DFT results

## monoclinic Al2GaN3 (space group P2), H_i^{0}, vs. pure elements, 24 atoms/cell
LDA results
remark: doubtful: it includes the strain energy of another functional's geometry
defect formation enthalpy ΔHf: 2.88 eV

## rhombohedral CrTiC2 (space group R-3m), Ti_Cr^{0}, vs. pure elements, 28 atoms/cell
r2SCAN+rVV10 results
defect formation enthalpy ΔHf: -2.19 eV

## hexagonal TiNbS4 (space group P-6m2), V_S^{0} (next to 3 Ti), vs. pure elements, 24 atoms/cell
r2SCAN+D3(BJ) results
remark: doubtful: the cells may differ in a second way, such as a distortion that only some of them made, so their differences needn't come from the stated change
defect formation enthalpy ΔHf: 1.32 eV

## monoclinic Ge3STe2 (space group Cm), H_i^{0}, vs. pure elements, 24 atoms/cell
PET-OMat-S (machine-learned potential) results
defect formation enthalpy ΔHf: 0.83 eV

## rhombohedral Al5BN6 (space group R3), V_Al^{0} (site 2 of 3), vs. pure elements, 48 atoms/cell
r2SCAN results
remark: doubtful: it includes the strain energy of another functional's geometry
defect formation enthalpy ΔHf: 8.23 eV

## KBa4Sb3O (space group I4/mcm), neutral Ba interstitial, 36-atom cell, from the pure elements
PBE results
defect formation enthalpy ΔHf: 1.44 eV

## rhombohedral AlGa3P3As (space group R3m), V_P^{0} (site 2 of 3), vs. pure elements, 32 atoms/cell
PBE results
defect formation enthalpy ΔHf: 3.04 eV

## AlTi2N MAX phase, H_i^{0}, vs. pure elements, 32 atoms/cell
r2SCAN results
remark: doubtful: it includes the strain energy of another functional's geometry
defect formation enthalpy ΔHf: 0.11 eV

## orthorhombic zinc metasilicate (space group Imm2), V_O^{0} (site 1 of 4), vs. pure elements, 30 atoms/cell
PBE+D3(BJ) results
remark: doubtful: it includes the strain energy of another functional's geometry
defect formation enthalpy ΔHf: 5.74 eV

## monoclinic Sn2Pb3S5 (space group C2/m), S_i^{0}, vs. pure elements, 30 atoms/cell
PBEsol results
remark: doubtful
defect formation enthalpy ΔHf: 1.50 eV

## trigonal Ti2HfN3 (space group P-3m1), V_Hf^{0}, vs. pure elements, 24 atoms/cell
PET-OMat-S (machine-learned potential) results
defect formation enthalpy ΔHf: 2.63 eV

## MoSi2-type CuHf2 (space group I4/mmm), V_Cu^{0}, 27-atom simulation cell, Hf-rich chemical potentials
MACE-MPA-0 (machine-learned potential) results
defect formation enthalpy ΔHf: 0.78 eV